| Formula | Space group | System | Functional | Remark | Result |
|---|---|---|---|---|---|
| Al2Cu | I4/mcm, no. 140 | unsupported (100) film with a thickness of 0.8 nm, made, 8 atomic planes, both surfaces truncated at the Al plane 1.09 Å above the next Al plane, ordered array of 3.5 H adatoms per nm² on the upper surface | RPBE on rescaled r2SCAN geometries | this method missed its lab check on elements' work functions | WF (avg. of top and bottom faces) 4.49 eV |
| initially unpassivated rhodium (100) surface with sulfur adsorbed to an areal density of 0.9 atoms/nm² | - | cell area 1.15 nm² | rev-vdW-DF2//r2SCAN+rVV10 | r2SCAN+rVV10 missed its lab check on level shifts | work function 5.39 eV; work function change relative to the unmodified surface 0.01 eV |
| AlPt | P213, no. 198 | unsupported (100) film with a thickness of 0.73 nm, made, 6 atomic planes, top and bottom both Al/Pt-terminated, each 0.92 Å from the next Al/Pt layer inward as cut, ordered overlayer of 4.2 N adatoms per nm² on the upper surface | PBEsol on rescaled r2SCAN geometries | this method missed its lab check on elements' work functions | WF (avg. of top and bottom faces) 5.04 eV |
| NTa2 | P-3m1, no. 164 | unsupported (01-11) film with a thickness of 1.17 nm, made, slab of 15 atomic layers cleaved to leave Ta 0.18 Å above the underlying N plane on each face | RPBE on rescaled r2SCAN geometries | this method missed its lab check on elements' work functions | work function 3.61 eV |
| initially bare Ir(100), after adsorbing 0.9 O per nm² | - | 1.18 nm² cell | r2SCAN+rVV10 | this method missed its lab check on level shifts | work function 5.80 eV; work function change relative to the unmodified surface 0.07 eV |
| CTa | Fm-3m, no. 225 | freestanding nanowire (growth direction [111], diameter 0.61 nm), wire stoichiometry Ta10C10, 20 atoms in the 1D unit cell | RPBE on rescaled r2SCAN geometries | this method missed its lab check on elements' work functions | work function 3.56 eV |
| W2N | I41/amd | free-standing 0.46 nm diameter [100] nanowire, 6 atoms per repeat, as W4N2 | r²SCAN | this method missed its lab check on elements' work functions; magnetic here, unlike the bulk, perhaps spuriously | work function 3.45 eV |